Q: What does r2SCAN shifted to the HSE06 gap+SOC give for K₂Bi₂SeS₃ (space group P1)?
A: The zero-frequency electronic refractive index is 2.66, the electronic contribution to the dielectric constant is 7.05, the n at 589 nm is 3.25, the optical anisotropy Δn in the long-wavelength limit is 0.513, the birefringence Δn at 589 nm is 0.953 and the optical absorption edge at 1 μm⁻¹ (direct transitions only) is 1.72 eV.

Task: estimate the r²SCAN result for the zirconium osmium phosphide ZrOsP (space group P6̄2m).
Answer: C_abs/V of a small sphere in water (400–700 nm) 9.4 μm²/μm³ and C_abs/V of a small sphere in water (700–1350 nm) 4.8 μm²/μm³